Calculated properties

r²SCAN+DMFT at 600 K with a fixed double counting, paramagnetic run on rhombohedral Y2MoFe3 in R-3m, double counting: fixed, bands: r2scan, kelvin: 600 finished: paramagnet's gap by DMFT = 0.0 eV